{"compound": "orthorhombic YF3", "system": "Fe_i diffusion, charge state 0, unpaired electrons: 2", "method": "RPA+ on r2SCAN's orbitals", "remark": "The lowest form's or the saddle's largest moves, in the smaller cell and then in HSE06, add up to over 0.8 Å, so HSE06's value is less sure; this method missed its lab check", "migration energy along the [0 1 0] direction [eV]": 0.27}
{"compound": "Mo0.5Ta0.5B", "space_group": "Cmcm", "system": "random alloy", "method": "r²SCAN", "cell volume per atom [Å3/atom]": 10.8}
{"compound": "Ga2TeS2", "space_group": "I41md", "system": "N on S's site, in the growth that favours it most", "method": "r2SCAN+rVV10 with HSE06 band edges", "remark": "further charges may be stable", "formation energy in the +1 charge state with the Fermi level at the valence band maximum [eV]": 2.36, "formation energy in the 0 charge state with the Fermi level at the valence band maximum [eV]": 2.16, "formation energy in the -1 charge state with the Fermi level at the valence band maximum [eV]": 3.00}
{"compound": "devitrite (Na2Ca3Si6O16)", "system": "substitutional Al impurity at the Si site (Al_Si), 2i, frac. coords. 0.11 0.9 0.86, growth conditions minimizing the defect's E_form", "method": "r2SCAN with HSE06 band edges", "remark": "further charges may be stable", "formation energy (E_F = E_g/2) [eV]": 0.82}
{"compound": "4H-SiC", "space_group": "P63mc", "system": "Cu on C's site, site 2a at 0 0 0.19", "method": "r2SCAN with HSE06 band edges", "remark": "further charges may be stable", "number of unpaired electrons in the +3 charge state": 0.00, "number of unpaired electrons in the +2 charge state": 1, "number of unpaired electrons in the -2 charge state": 1}
{"compound": "orthorhombic Bi3B5O12", "space_group": "Pnma", "system": "substitutional Pb impurity at the Bi site (Pb_Bi), on the 4c site with fractional coordinates (0.04, 0.25, 0.19)", "method": "DD-RSH-CAM", "remark": "further charges may be stable", "E(+1/-1) - E_VBM [eV]": 1.32, "E_CBM - E(+1/-1) [eV]": 4.59}
{"compound": "orthorhombic AgAlO2", "method": "r²SCAN", "energy above the convex hull [meV atom⁻¹]": 83, "cohesive energy (E_coh) [eV per atom]": 5.13, "ρ_calc [g/cm³]": 5.44}
{"compound": "monoclinic Fe2Se3S(001) slab", "space_group": "Pm", "system": "S-terminated, with Fe beneath, from the bulk band edges", "method": "r²SCAN", "electron affinity [eV]": 4.26}